First-principles data

crystal, space group, case, method, result
Li-Co-Ni-Ga compound Li3Co4Ni3Ga8, Cmmm, "double counting: fixed, bands: r2scan, kelvin: 600", "r2SCAN+DMFT at 600 K with a fixed double counting, paramagnetic", DMFT spectral gap in the paramagnetic state 0.0 eV; largest long-lived local moment of the paramagnet along a single axis from dynamical mean-field theory 0.60 μB; largest equal-time local moment along one axis in DMFT 1.50 μB
Mn2GeO4, P-42m, -, r2SCAN meta-GGA, E_f -1.82 eV/atom
titanium cobalt zinc antimonide (TiCoZnSb2), R3m, -, r2SCAN+rVV10, mass density 7.21 g/cm3; decomposition energy ΔEd (compound minus competing phases) 186 meV/atom; E_coh per atom 3.67 eV/atom; density of states at the Fermi level 0.47 per eV per atom
zirconium niobium silicide (ZrNbSi), Pnma, (210) surface plane, r2SCAN meta-GGA, electron work function 4.21 eV